DFT results

W2O5Cl2 [Cmm2, No. 35], gap: own, wavelength: 589, thickness: 500
functional: r2SCAN+U+rVV10 with independent particles and r2SCAN+U+rVV10's gap, where absorption reaches 1 per μm
remark: by direct transitions alone, 0.09 eV above the indirect gap
photon energy at which absorption reaches 1 per μm: 2.13 eV

KIBr2 [P4/mmm]
functional: r2SCAN+rVV10 with independent particles and HSE06's gap, where absorption reaches 1 per μm
remark: by direct transitions alone, 1.32 eV above the indirect gap
photon energy at which absorption reaches 1 per μm: 3.00 eV

Ba3Ti3O6(BO3)2 [P-62m]
functional: r2SCAN with independent particles and HSE06's gap, where absorption reaches 1 per μm
remark: by direct transitions alone, 0.45 eV above the indirect gap
photon energy at which absorption reaches 1 per μm: 4.18 eV

Rb2OTe [P321, No. 150]
functional: r2SCAN with independent particles and HSE06's gap, where absorption reaches 1 per μm
remark: by direct transitions alone, 0.06 eV above the indirect gap
photon energy at which absorption reaches 1 per μm: 3.23 eV